* hydroxylated α-cristobalite SiO2(101) (single silanols, 4.9 OH/nm²), band of the Si-O stretch of OH bonded to Si (mixed with the motion of the slab's own bonds; the higher in wavenumber of 2 such; 2 modes per cell) at the reacting site after the step O-SiMe3* + AlMe3 → O-AlMe2* + SiMe4 (earlier: SiMe3(NMe2) binds at O-H and loses NMe2 as HNMe2), 1.6 nm² surface cell: rev-vdW-DF2 (remark: not checked against measurements; the product may have lower forms) surface-normal component of the infrared intensity per cell 8.8 km/mol